r²SCAN run on NiCoGe2 [P21/m, #11] finished: bulk modulus B = 160 GPa
r²SCAN run on TaVO5 [P4/nmm] finished: bulk modulus B = 124 GPa
r²SCAN run on Y2CH2 [P-3m1] finished: bulk modulus B = 99 GPa
GGA-PBE run on gudmundite (FeSbS) finished: bulk modulus B = 121 GPa